First-principles data

With r²SCAN+U, we obtain for GaMnF₅ [C2/c, #15] a Ga NQCC (absolute value) of 23.9 MHz and a highest NQR transition frequency for Ga of 12.4 MHz.
With r²SCAN shifted to the HSE06 gap, we obtain for RaAm(PO4)2 [C2/c] a n (λ = 589 nm, E at 6° to a) of 2.03, a real part of the refractive index for E ∥ b at 589 nm of 2.28 and a RI at 589 nm (close to the ab-plane normal) of 2.59.